DFT results

Al2La6O [Fm-3m] / r2SCAN meta-GGA / bulk modulus: 42 GPa
HfCoIrAl [F-43m] / r2SCAN meta-GGA / bulk modulus: 198 GPa
Al2CaSr [Amm2] / r2SCAN meta-GGA / bulk modulus: 32 GPa
La7O30Ta3W4 [P-1] / r2SCAN meta-GGA / bulk modulus: 127 GPa
BaCuO6Se2 [C2/c] / r2SCAN meta-GGA / bulk modulus: 43 GPa
HfNiRh4Zn2 [P4/mmm] / r2SCAN meta-GGA / bulk modulus: 205 GPa
La5PtZn4 [P4/mmm] / r2SCAN meta-GGA / bulk modulus: 55 GPa
BiC2Sc4Zn [P-6m2] / r2SCAN meta-GGA / bulk modulus: 90 GPa